DFT results

HSE06 predicts that P on N's site in beta-Si3N4 in P63/m (on the N site with 3 Si neighbours at a mean 1.74 Å, net spin 1 μB at charge +1 and 0 μB at charge 0, in a metastable form at charge +1) (remark: one charge is never the lowest (negative U); one vibration describes it poorly; such values missed their lab check) has an effective harmonic phonon energy of the q = +1 potential energy curve in the +1/0 configuration coordinate diagram of 24 meV, a Huang-Rhys parameter for charge state 0, from the relaxed geometry of charge state +1 of 38, an effective harmonic phonon energy of the q = 0 potential energy curve in the +1/0 configuration coordinate diagram of 25 meV and a spectral width of the emission at T = 0 K (e⁻ capture, initial q = +1) of 0.46 eV. HSE06 gives Ag at the Hf position (Ag_{Hf}) in monoclinic HfO₂ (spin magnetic moments of 1 and 0 μB in charge states 0 and -1, respectively) (remark: one charge is never the lowest (negative U); such values missed their lab check) an effective harmonic phonon energy of the q = 0 potential energy curve in the 0/-1 configuration coordinate diagram of 28 meV, a structural relaxation energy of the q = -1 state from the atomic positions of the q = 0 state of 1.48 eV, a Huang-Rhys parameter for charge state -1, from the relaxed geometry of charge state 0 of 44, an effective harmonic phonon energy of the q = -1 potential energy curve in the 0/-1 configuration coordinate diagram of 30 meV and a spectral width of the emission at T = 0 K (e⁻ capture, initial q = 0) of 0.58 eV.